Calculated properties

DFT-r2SCAN run on Co₂ZnIn (space group Pmmm) finished: V/N = 14 Å³/atom
DFT-r2SCAN run on LiCmP₄O₁₂ (space group C2/c) finished: E above hull = 0.0 meV per atom, cohesive energy Ec = 5.57 eV per atom, density ρ = 4.14 g cm⁻³, total magnetic moment = 7 μB per formula unit, DFT+SOC formation energy = -2.625 eV per atom
DFT-r2SCAN run on RuO2 (space group P42/mnm) finished: reflectance (λ = 450 nm) = 23 %, reflectance (λ = 550 nm) = 37 %, reflectance (λ = 633 nm) = 44 %, reflectance (λ = 650 nm) = 44 %
r²SCAN+U run on FeAuF₆ (space group R3̄) finished: basal-plane hole effective mass = 2.1 mₑ, c-axis hole mass mh,c = 2.5 mₑ
r²SCAN+U+rVV10 run on KCuMnCl5 (space group C2/c) finished: Cu NQCC (absolute value) = 76.0 MHz, highest NQR transition frequency for Cu = 38.0 MHz, Mn-site Vzz = -2.57 ×10²¹ V/m², asymmetry parameter of the electric field gradient at Mn = 0.56, Mn NQCC (absolute value) = 20.5 MHz, highest NQR transition frequency for Mn = 5.84 MHz
DFT-r2SCAN run on Pd5InAl4 (space group P4/mmm) finished: unscreened Drude plasma frequency ħω_p = 7.50 eV, smallest eigenvalue of the unscreened plasma frequency tensor = 6.68 eV, lowest plasmon excitation energy = 17.10 eV, plasmonic quality factor −ε1/ε2 at 633 nm = 2.4, solar energy absorption of an opaque layer = 28 %, daylight transmittance of a 10 nm film = 59 %
DFT-r2SCAN run on La2YRh (space group Pnma) finished: Rh 4d orbital occupancy per atom = 8.3, normalized first moment of the occupied Rh 4d projected density of states about EF = -2.66 eV
r²SCAN+U run on Cs₂BaV₃F₁₂ (space group C2/m) finished: net magnetization = 0.4 μB/atom
r²SCAN shifted to the HSE06 gap run on Rb2Li14Pb3O14 (space group Immm) finished: direct optical absorption onset E_onset at 1 μm⁻¹ = 3.69 eV, calculated blueshift of the absorption onset from the bandgap = 0.27 eV, direct optical absorption onset E_onset at 10 μm⁻¹ = 4.14 eV, optical absorption coefficient for vertical transitions at a wavelength of 589 nm = 0.00 per μm, ideal solar cell efficiency for a 0.5 μm thick absorber with direct absorption only = 0.5 %
DFT-r2SCAN run on Ti₂N (space group R3̄m) finished: average Bader charge of Ti = 0.99 e, average Bader charge of N = -1.99 e
r²SCAN+rVV10 run on CeYSe₃ (space group Cmcm) finished: Ce 5d orbital occupancy per atom = 1.7, Ce 4f orbital occupancy per atom = 1.2, VBM-referenced center of mass of the occupied Ce 4f partial DOS = -0.33 eV, Y 4d orbital occupancy per atom = 1.8, Se 4p orbital occupancy per atom = 4.6, VBM-referenced center of mass of the occupied Se 4p partial DOS = -2.77 eV
DFT-r2SCAN run on ScTa₂Pt₉ (space group P4/mmm) finished: elastic constant C11 = 371 GPa, elastic constant C12 = 206 GPa, elastic constant C13 = 199 GPa, elastic constant C33 = 367 GPa, elastic constant C44 = 117 GPa, elastic constant C66 = 119 GPa
r²SCAN+rVV10 run on EuSc2Te4 (space group P2/m) finished: formation enthalpy = -1.6 eV per atom
DFT-r2SCAN run on SrAu4Sn6 (space group I-42m) finished: imaginary part of the interband dielectric function at 3 eV = 13, imaginary part of the interband dielectric function at 5 eV = 4.3
DFT-r2SCAN run on NaCdP (space group Pnma) finished: mh* (∥ b) = 0.33 mₑ, c-axis hole mass mh,c = 1.0 mₑ, hole effective mass along [100] = 1.1 mₑ
DFT-r2SCAN run on Mg2Hf2Zr (space group I4/mmm) finished: calculated electronic band gap = 0.0 eV